Computed values

1. tetragonal PbTi<sub>2</sub>ZrS<sub>6</sub> (P4/mmm, no. 123): SevenNet-0 (machine-learned potential) (remark: doubtful: it relaxed to a cell whose proportions differ from the given one's by over 8%) c<sub>44</sub> 7.56 GPa, ν (Hill average) 0.406, longitudinal sound velocity v<sub>l</sub> (polycrystalline) 4.688 km/s, transverse sound velocity v<sub>t</sub> of the polycrystalline aggregate 1.867 km/s, Debye temperature derived from elastic moduli 232.5 K
2. Ge3Sb4 (Fd-3m): PET-OMAD-S (machine-learned potential) E<sub>f</sub> 0.32 eV atom⁻¹
3. trigonal MgAl<sub>2</sub>CGe (P3m1, no. 156): DFT (PBEsol) (remark: doubtful: it includes the strain energy of another functional's geometry) E<sub>f</sub> 0.15 eV atom⁻¹
4. rhombohedral Ag<sub>2</sub>TaNbO<sub>6</sub> (R-3, no. 148): mBJ CBM effective mass 0.60 m_0
5. monoclinic ZrPt<sub>3</sub>Si<sub>3</sub>Ge (Pm, no. 6), +2% biaxial strain parallel to (001), zero out-of-plane strain: vdW-DF-cx density of states within about 0.2 eV of the Fermi energy 0.438 states/eV per atom
6. tetragonal ordered Mg<sub>0.5</sub>Zn<sub>0.5</sub>O (P-4m2, no. 115), [100]–[001] shear strain: +3.6%: DFT (PBE) theoretical bandgap 2.12 eV [lab value: Mg0.5Zn0.5O (alloy): band gap = 4.5 eV (film)]
7. monoclinic SnTi<sub>2</sub>O<sub>6</sub> (C2, no. 5), biaxial ε<sub>∥</sub> = +1%, (001) plane: DFT (PBEsol) longest Ti–neighbour distance in the first coordination sphere 1.815 Å, out-of-plane strain normal to (001) 0.166 %
8. YScGaN3 (Imm2): mBJ CBM effective mass 0.47 m_0